Computed values

At the r2SCAN level, the (001) tetragonal WRu2 surface in I41/amd (5.9 Å film) shows a γ_surf of 3.55 J m-2.
At the PBEsol level, the (11-20) rhombohedral Sc2AsSe surface in R-3m (3.8 Å film) shows a DOS near EF (about ±0.2 eV) of 0.701 states/eV per atom.